| Formula | Space group | System | Functional | Remark | Result | expt. |
|---|---|---|---|---|---|---|
| La6UO12 | R-3 | - | HSE | - | calculated band gap 3.74 eV | - |
| Sr3CaN2Cl2 | Cm, no. 8 | - | TASK | - | calculated excess of the least direct gap over the band gap in TASK 0.00 eV | - |
| Ag2CdSnS4 | Pmn21 | - | r²SCAN | - | density 4.86 g/cm³; energy above competing phases -9 meV/atom; cohesive energy 3.18 eV/atom | Ag2CdSnS4 (orthorhombic, Cmc21): density 4.9521 g/cm³ (X-ray density) |
| LaAu3Si2 | Cmcm | - | r2SCAN, for the best-conducting or the mean polarisation | above a zero of ε1 at 1.70 eV that is too damped to count | energy of the lowest plasmon for the best-conducting or the mean polarisation 13.27 eV | - |
| Ti3NbC4 | R-3m, no. 166 | - | r²SCAN | - | volume 10.4 Å³/atom | - |
| (01-15)-oriented Ti3Ru4Si surface | R-3m, no. 166 | - | r²SCAN | - | work function 3.93 eV | - |
| PaSc3Os4 | P4/mmm | (111) surface | r²SCAN | - | work function 3.50 eV | - |
| Sc3RuSi3 | C2/m, no. 12 | - | r²SCAN | - | volume 17.4 Å³/atom | - |
| Hf3TiN2 | Amm2, no. 38 | - | r²SCAN | - | energy of formation -1.35 eV/atom | - |
| SnGe3 | P-4m2, no. 115 | - | r2SCAN+rVV10 | - | volume 25.5 Å³/atom | - |
| Sc2MoO6 | P4_2/mnm, no. 136 | - | derived from AMSET without the carriers' screening of phonons (r2SCAN's bands fitted to HSE06's, with spin-orbit coupling), and from the phonons' Boltzmann equation (r2SCAN) | - | peak figure of merit with electrons at 900 K for the lattice scaled from 300 K 0.074 | - |
| ScAlN2 | Pna2_1, no. 33 | - | r²SCAN | - | lattice thermal conductivity along a at 300 K by the Boltzmann equation in r2SCAN 37.15 W/(m K); lattice thermal conductivity along b at 300 K by the Boltzmann equation in r2SCAN 36.27 W/(m K); lattice thermal conductivity along c at 300 K by the Boltzmann equation in r2SCAN 43.20 W/(m K); free path beyond which half of the heat is carried at 300 K by the Boltzmann equation in r2SCAN 96.2 nm; mean lattice thermal conductivity with one isotope of each element at 300 K by the Boltzmann equation in r2SCAN 38.97 W/(m K); share of the heat-carrying phonons' scattering that is by four-phonon collisions at 300 K by the Boltzmann equation in r2SCAN 2.9 % | - |
| SiSeS | P2_1/c, no. 14 | - | r2SCAN+rVV10 | - | static permittivity 6.1 | - |
| BaAgTeF | P4/nmm, no. 129 | temperature: 300 | Boltzmann equation in the hybrid HSE06 | - | mean width of the phonons, as a share of their frequency, at 300 K by the Boltzmann equation in HSE06 8.80 % | - |
| LaB2C2 | P4/mbm, no. 127 | - | r²SCAN | - | density 5.27 g/cm³; energy above competing phases -87 meV/atom; cohesive energy 6.83 eV/atom; states at Fermi level 0.18 per eV per atom | - |
| Mg2CdTeSe2 | Cmc2_1, no. 36 | - | G0W0 with spin-orbit coupling | - | calculated band gap 3.28 eV | - |